Computed values

DD-PBE0 on HSE06 geometries run on bixbyite In2O3 [Ia-3], interstitial F, charge 0, spin 1/2, about C1 symmetry, nucleus: In with 6 O at 2.12 to 2.27 Å, 2.27 Å from the atom with the most spin finished: ¹¹⁵In nuclear quadrupole coupling constant = 124 MHz, spin density integrated over the atom's Voronoi cell = -0.004 electrons
DD-PBE0 on HSE06 geometries run on monoclinic hafnium(IV) oxide [P2_1/c], In dopant on a Hf site, charge +1, spin 1, about C1 symmetry, nucleus: In with 7 O at 2.08 to 2.50 Å, part of the defect, 2.21 Å from the atom with the most spin (remark: a lower, rearranged state exists; the sign means little, as η is near 1) finished: ¹¹⁵In nuclear quadrupole coupling constant = 124 MHz